Calculated properties

We ran PBE on Zn3Hg3TeS2Se3 in P31m and found that its G_VRH is 18.24 GPa, its Young's modulus (Voigt–Reuss–Hill average) is 48.57 GPa, its stiffness matrix element C11 is 70.53 GPa, its stiffness matrix element C12 is 37.60 GPa, its stiffness matrix element C13 is 31.25 GPa and its stiffness matrix element C33 is 92.60 GPa.

We ran MACE-MPA-0 (machine-learned potential) on PdTi7Si8 in Pm and found that its G_VRH is 65.48 GPa, its Young's modulus (Voigt–Reuss–Hill average) is 169.2 GPa, its Poisson's ratio (Voigt–Reuss–Hill average) is 0.292, its polycrystalline longitudinal elastic wave velocity v_l is 6.891 km s⁻¹, its transverse sound velocity v_t of the polycrystalline aggregate is 3.736 km s⁻¹ and its θ_D from elastic constants is 506.2 K.